Simulation summary

According to DFT-PBE, TaSnS4 in Cmmm (at p = 3 GPa) has an average DOS within approximately ±0.2 eV of the Fermi level of 0.269 states/eV per atom. At the DFT-PBE level, Ti2MoCN2 in Imm2 shows an average DOS within approximately ±0.2 eV of the Fermi level of 0.413 states/eV per atom. According to optB86b-vdW, FePtNi2 in C2/m has an average DOS within approximately ±0.2 eV of the Fermi level of 1.308 states/eV per atom, a mean Fermi speed of 2.356 10⁵ m/s, a spin polarization near E_F of -71.75 % and a largest on-site spin moment of 2.771 Bohr magnetons. At the DFT-PBEsol level, ZrVW in Imma (+2.4% (010) biaxial strain, out-of-plane dimension fixed) shows an average DOS within approximately ±0.2 eV of the Fermi level of 1.335 states/eV per atom. According to r²SCAN+D3(BJ), Hf2CTe2 in I4/mmm (remark: doubtful) has an average DOS within approximately ±0.2 eV of the Fermi level of 0.138 states/eV per atom. At the DFT-PBE level, Pt2Al3 in P-3m1 shows an average DOS within approximately ±0.2 eV of the Fermi level of 0.176 states/eV per atom, a Drude plasma energy ħω_p averaged over directions of 5.381 eV, a free-carrier plasma energy in the ab plane of 5.868 eV, an intraband plasma frequency ω_p (E ∥ c) of 4.245 eV, a direction-averaged ρλ of 17.34 10⁻¹⁶ Ω m² and a bulk resistivity × MFP, basal plane of 14.59 10⁻¹⁶ Ω m². At the DFT-PBE level, VGeSi in I4mm shows an average DOS within approximately ±0.2 eV of the Fermi level of 0.436 states/eV per atom and a mean Fermi speed of 4.754 10⁵ m/s. According to DFT (LDA), HfTiN2 in P4/mmm (on the lattice of HfZrN2) has an average DOS within approximately ±0.2 eV of the Fermi level of 0.446 states/eV per atom, a mean Fermi speed of 6.893 10⁵ m/s, a polycrystalline shear modulus in the Voigt-Reuss-Hill approximation of 143.6 GPa, a Young's modulus (Voigt–Reuss–Hill average) of 344.4 GPa, a second-order elastic constant C11 of 384.5 GPa and a second-order elastic constant C12 of 112.9 GPa. According to DFT-PBE, HfTiN in Cmmm has an average DOS within approximately ±0.2 eV of the Fermi level of 0.466 states/eV per atom. At the LAK level, RhPtO4 in Cmmm shows an average DOS within approximately ±0.2 eV of the Fermi level of 0.582 states/eV per atom. According to revPBE, FeCoPt2 in F-43m has an average DOS within approximately ±0.2 eV of the Fermi level of 1.011 states/eV per atom, a mean Fermi speed of 2.764 10⁵ m/s, a spin polarization near E_F of -51.24 % and a largest on-site spin moment of 2.999 Bohr magnetons. According to PBE+D3(BJ), molybdenum diarsenide in I4/mmm has an average DOS within approximately ±0.2 eV of the Fermi level of 0.689 states/eV per atom and a mean Fermi speed of 5.407 10⁵ m/s. At the PW91 level, a 2D sheet of Re3S5Se shows an average DOS within approximately ±0.2 eV of the Fermi level of 0.320 states/eV per atom. At the DFT-PBE level, AgPd2Ge in Fm-3m shows an average DOS within approximately ±0.2 eV of the Fermi level of 0.484 states/eV per atom and a mean Fermi speed of 7.075 10⁵ m/s. At the DFT-r2SCAN level, Co3Ag3Sn2 in R3m shows an average DOS within approximately ±0.2 eV of the Fermi level of 0.481 states/eV per atom, a spin polarization near E_F of -35.32 % and a largest on-site spin moment of 1.902 Bohr magnetons. At the DFT-PBEsol level, a sheet of Ti2SSe3 shows an average DOS within approximately ±0.2 eV of the Fermi level of 0.243 states/eV per atom. At the DFT-PBEsol level, HfTaN2 in P-6m2 (+1.5% [0001] uniaxial strain) shows an average DOS within approximately ±0.2 eV of the Fermi level of 0.301 states/eV per atom, a mean Fermi speed of 5.053 10⁵ m/s, a strain-induced change in total energy of 3.825 meV atom⁻¹ and a uniaxial normal stress (compression negative) of 7.887 GPa. At the DFT-r2SCAN level, Yb2RbTlS2Se2 in R3m ((0001)-plane biaxial strain: -1.2%) (remark: doubtful) shows an average DOS within approximately ±0.2 eV of the Fermi level of 1.493 states/eV per atom. At the PBE+D3(BJ) level, Hf2Se3Te in P3m1 (with the lattice vectors of Pt2Se3Te) shows an average DOS within approximately ±0.2 eV of the Fermi level of 0.240 states/eV per atom, a Drude plasma energy ħω_p averaged over directions of 2.607 eV, a free-carrier plasma energy in the ab plane of 3.032 eV, a direction-averaged ρλ of 37.64 10⁻¹⁶ Ω m² and a bulk resistivity × MFP, basal plane of 28.65 10⁻¹⁶ Ω m². At the vdW-DF-cx level, NbSeTe in P63mc (with the lattice vectors of MoSeTe) shows an average DOS within approximately ±0.2 eV of the Fermi level of 1.191 states/eV per atom. At the RPBE level, KBTe2 in Cm (at p = 5 GPa) shows an average DOS within approximately ±0.2 eV of the Fermi level of 0.320 states/eV per atom and a mean Fermi speed of 5.413 10⁵ m/s. According to DFT-PBE, WMn2Sn in Fm-3m (remark: doubtful) has an average DOS within approximately ±0.2 eV of the Fermi level of 0.310 states/eV per atom. At the rev-vdW-DF2 level, Ge3SSe5 in P3m1 (with the lattice vectors of Sn3SSe5) shows an average DOS within approximately ±0.2 eV of the Fermi level of 0.452 states/eV per atom. According to DFT-PBEsol, MoSn in P63mc (remark: doubtful) has an average DOS within approximately ±0.2 eV of the Fermi level of 0.433 states/eV per atom.